DFT results

DFT (r2SCAN) run on VZrC2(10-10) surface [R-3m], 5.4 Å thick finished: electron work function = 3.8 eV
DFT (PBEsol) run on TaMnGe4 [C2/m], (100) surface, 4.1 Å film finished: electron work function = 4.6 eV
DFT-LDA run on TiSi(100) surface [Cmmm], 7.2 Å thick finished: electron work function = 4.1 eV
DFT-LDA run on V3Si4As2(001) surface [C222], 6.4 Å thick finished: electron work function = 4.7 eV
DFT (PBEsol) run on TiNbC2 [P4/mmm], (110) surface, 4.4 Å film finished: electron work function = 3.7 eV
optB88-vdW run on AlRu3(010) surface [Immm], 6.5 Å thick finished: electron work function = 5.2 eV
DFT (PBE) run on NbZrN2(11-20) surface [P-6m2], 9.2 Å thick finished: electron work function = 3.8 eV
RPBE run on PbSi2 [P3m1], (11-20) surface, 6.3 Å film (remark: doubtful) finished: electron work function = 4.3 eV
DFT-LDA run on W, (111)-oriented slab, around 7 angstroms thick, outermost tungsten swapped out for gold finished: electron work function = 5.1 eV
DFT (PBE) run on Si2AsP, Ge substituting for As (site 2 of 3) in a sheet, 11.1% Ge finished: electron work function = 5.5 eV
r²SCAN+rVV10 run on SnPbSe3 [P3m1], isolated sheet, 1 ML (remark: doubtful) finished: electron work function = 6.1 eV
PW91 run on LiPd2Mn(110) surface [Fm-3m], 8.5 Å thick finished: electron work function = 4.1 eV
DFT-LDA run on MoSeTe [R3m], sheet, 4 layers (remark: doubtful) finished: electron work function = 5.4 eV
DFT (r2SCAN) run on NaPb3 [Pm-3m], (111) surface, 16.8 Å film finished: electron work function = 3.5 eV
DFT (r2SCAN) run on AuAg2 [P-3m1], (0001) surface, 21.7 Å film finished: electron work function = 4.5 eV
DFT (PBEsol) run on BaPtSb [P-6m2], (11-20) surface, 6.8 Å film finished: electron work function = 3.4 eV